First-principles data

PBEsol run on GaAgCuBO4 (I-4) finished: density of states within about 0.2 eV of the Fermi level = 0.515 states/eV per atom
PBEsol run on Zr3Ge (Pm-3n) finished: density of states within about 0.2 eV of the Fermi level = 1.320 states/eV per atom, shear modulus (Hill average) = 45.09 GPa, Young's modulus (Hill average) = 119.6 GPa, elastic constant C11 = 206.0 GPa, elastic constant C12 = 68.91 GPa, elastic constant C44 = 33.85 GPa
LDA run on Hg4Au (I4/m) finished: density of states within about 0.2 eV of the Fermi level = 0.326 states/eV per atom
optB86b-vdW run on NbTi2PbO6 (Fm-3m), under 8 GPa pressure (remark: doubtful: a missing or small moment may come from starting with too little spin, or none) finished: density of states within about 0.2 eV of the Fermi level = 0.645 states/eV per atom, largest spin moment on one atom = 0.000 μB
r2SCAN run on Ir4Ti3Mg (R-3m) finished: density of states within about 0.2 eV of the Fermi level = 1.171 states/eV per atom
r2SCAN run on Rh3Zn2As (P-3m1), on the lattice of Rh3Zn2Sb finished: density of states within about 0.2 eV of the Fermi level = 0.392 states/eV per atom
PBEsol run on Ba2Mo2CO5 (P4/mmm) finished: density of states within about 0.2 eV of the Fermi level = 0.283 states/eV per atom, shear modulus (Hill average) = 111.6 GPa, Young's modulus (Hill average) = 279.7 GPa, elastic constant C11 = 366.9 GPa, elastic constant C12 = 114.9 GPa, elastic constant C13 = 103.7 GPa
HSE06 run on Mo4Nb2Ta (R3m) finished: density of states within about 0.2 eV of the Fermi level = 0.828 states/eV per atom